With r²SCAN+rVV10, we obtain for CoRuSc4 (space group #97) a formation energy per atom of -0.30 eV per atom.
With r²SCAN+SOC, we obtain for Cd substituting for In (site 1 of 2) in Sc12In3Sn (space group P4/mmm) (1 in 6) a near-Fermi-level density of states (DOS, window half-width ≈ 0.4 eV) of 1.448 states/eV per atom.
With DFT-HSE06, we obtain for NiPtAg3Fe5 (space group #25) a near-Fermi-level density of states (DOS, window half-width ≈ 0.4 eV) of 0.350 states/eV per atom, a spin polarisation near the Fermi level of -43.75 % and a largest on-site spin moment of 3.341 μB.
With DFT-r2SCAN, we obtain for Se_{S} (site 2 of 3) in Y6SiS5 (space group #12) (x_Se = 20%) an a of 6.907 Å, a lattice parameter b of 11.96 Å, a unit cell dimension c of 6.884 Å, an average distance from the impurity site to the 6 nearest atoms of 2.886 Å and a change in cell volume per atom of 2.073 %.